Q: What does rVV10 give for AlSH [P1] (remark: doubtful: the cell may not be fully relaxed)?
A: The ω_max(Γ) of the simulation cell is 4282 cm^-1.

Q: What does r²SCAN give for Cd₃Ca₂SrO₆ [C2/m]?
A: The ω_max(Γ) of the simulation cell is 474.3 cm^-1 and the alloy formation enthalpy from the C2/m parent compounds SrCa₅O₆ and SrCd₅O₆ is -8.793 meV per atom.

Task: estimate the PET-OMat-S (machine-learned potential) result for KLi3AgNBr2 [R3m].
Answer: ω_max(Γ) of the simulation cell 640.0 cm^-1

Task: estimate the PBEsol result for Sn₃As₂SeS₅ [P1].
Answer: ω_max(Γ) of the simulation cell 344.6 cm^-1 and alloy formation enthalpy from the P3̄ parent compounds Sn₃As₂S₆ and Sn₃As₂Se₆ 0.369 meV per atom

Task: estimate the PBEsol result for Si2N2O [Cc].
Answer: ω_max(Γ) of the simulation cell 983.4 cm^-1

Q: What does r²SCAN+D3(BJ) give for zirconium tungstate [P3̄m1]?
A: The ω_max(Γ) of the simulation cell is 1052 cm^-1.

Task: estimate the PBEsol result for AlAuLa₄ [P4/mmm] (remark: doubtful: the cells may differ in a second way, such as a distortion that only some of them made, so their differences needn't come from the stated change).
Answer: ω_max(Γ) of the simulation cell 215.9 cm^-1

Task: estimate the r²SCAN result for Hg₃Cd₃Se₂Te₃S [Cm].
Answer: ω_max(Γ) of the simulation cell 231.6 cm^-1 and alloy formation enthalpy from the Cm parent compounds Cd₃Hg₃Se₂Te₄ and Cd₃Hg₃Se₂S₄ 10.74 meV per atom

Q: What does PET-OMat-S (machine-learned potential) give for ordered Zr₀.₅Ti₀.₅N [C2/m]?
A: The ω_max(Γ) of the simulation cell is 527.2 cm^-1.

Task: estimate the BEEF-vdW result for zinc-blende GaN [F-43m].
Answer: ω_max(Γ) of the simulation cell 647.2 cm^-1

Task: estimate the PET-OMat-S (machine-learned potential) result for Mo₄Nb [Fmmm].
Answer: ω_max(Γ) of the simulation cell 255.4 cm^-1

Task: estimate the HSE06 result for lanthanum yttriate [R3̄].
Answer: ω_max(Γ) of the simulation cell 560.5 cm^-1

Q: What does PBEsol give for ordered Na₀.₅Li₀.₅Cl₀.₅I₀.₅ [Cc]?
A: The ω_max(Γ) of the simulation cell is 373.2 cm^-1 and the alloy formation enthalpy from the I4̄2d parent compounds Li₂ClI and Na₂ClI is -4.597 meV per atom.

Q: What does HSE06 give for NaAlSnPbO6 [R3]?
A: The ω_max(Γ) of the simulation cell is 711.9 cm^-1 and the alloy formation enthalpy from the R3 parent compounds NaAlPb₂O₆ and NaAlSn₂O₆ is -7.555 meV per atom.

Q: What does r²SCAN+D3(BJ) give for Bi₂S₂Te [C2/m]?
A: The ω_max(Γ) of the simulation cell is 243.9 cm^-1.

Task: estimate the LDA result for ZnBeSe2 [I-42d].
Answer: ω_max(Γ) of the simulation cell 536.9 cm^-1

Q: What does PBEsol give for HfZrSb [C2/c] (remark: doubtful: differences from other cells or methods may come from unequal k-meshes, smearings or other settings)?
A: The ω_max(Γ) of the simulation cell is 253.1 cm^-1.

Q: What does HSE06 give for ordered Mg₀.₅Zn₀.₅GeAs₂ [I4̄]?
A: The ω_max(Γ) of the simulation cell is 307.9 cm^-1 and the alloy formation enthalpy from the I4̄2d parent compounds MgGeAs₂ and ZnGeAs₂ is 9.949 meV per atom.

Task: estimate the PBEsol result for Mo₂YLa₅O₁₂ [P1] (remark: not the ground state).
Answer: ω_max(Γ) of the simulation cell 556.2 cm^-1 and alloy formation enthalpy from the R3̄ parent compounds Y₃MoO₆ and La₃MoO₆ 5.109 meV per atom

Q: What does HSE06+D3 give for Te₂AsPCl₂ [Pm]?
A: The ω_max(Γ) of the simulation cell is 350.2 cm^-1 and the alloy formation enthalpy from the P3m1 parent compounds TeAsCl and TePCl is -19.61 meV per atom.

Task: estimate the HSE06 result for AlCu₂Sr [C2/m].
Answer: ω_max(Γ) of the simulation cell 305.1 cm^-1

Q: What does PBEsol give for Bi₂EuNa₃S₆ [C2/m] (remark: doubtful: the cells may be in different spin or electronic states, so their differences needn't come from the stated change)?
A: The ω_max(Γ) of the simulation cell is 241.5 cm^-1.

Q: What does rVV10 give for AlSeCl [P3m1]?
A: The ω_max(Γ) of the simulation cell is 539.8 cm^-1.

Task: estimate the PET-OMat-S (machine-learned potential) result for Fe₂RbAs₂ [I4/mmm] (remark: doubtful: it relaxed to a cell whose proportions differ from the given one's by over 8%).
Answer: ω_max(Γ) of the simulation cell 297.7 cm^-1

Task: estimate the SevenNet-l3i5 (machine-learned potential) result for GaAl₃In₃SbAs₆ [Cm].
Answer: ω_max(Γ) of the simulation cell 322.9 cm^-1 and alloy formation enthalpy from the Cm parent compounds In₃Ga₄SbAs₆ and In₃Al₄SbAs₆ -5.511 meV per atom

Q: What does SevenNet-l3i5 (machine-learned potential) give for WMo₂TaN₂ [P4mm]?
A: The ω_max(Γ) of the simulation cell is 582.0 cm^-1.

Q: What does PET-OMat-S (machine-learned potential) give for YRu2P2 [Fmmm]?
A: The ω_max(Γ) of the simulation cell is 407.9 cm^-1.

Task: estimate the r²SCAN+D3(BJ) result for yttrium tribromide [C2/m].
Answer: ω_max(Γ) of the simulation cell 220.6 cm^-1

Task: estimate the HSE06 result for ordered HfAuIn₀.₅Ga₀.₅ [P4̄m2].
Answer: ω_max(Γ) of the simulation cell 192.2 cm^-1 and alloy formation enthalpy from the F4̄3m parent compounds HfAuIn and HfAuGa 11.89 meV per atom

Task: estimate the BEEF-vdW result for CdHgSTe [Pm].
Answer: ω_max(Γ) of the simulation cell 234.9 cm^-1

Q: What does HSE06 give for InVF₃ [Pm3̄m] (-1% (111) biaxial strain)?
A: The ω_max(Γ) of the simulation cell is 492.8 cm^-1, the largest single-site spin moment (m_max) is 2.447 μB, the E_strained − E_unstrained is 0.830 meV per atom and the mean in-plane stress (negative in compression) is -0.891 GPa.

Q: What does PET-MAD-S 1.6 (machine-learned potential) give for SnZrBa₂O₆ [Fm3̄m]?
A: The ω_max(Γ) of the simulation cell is 774.3 cm^-1.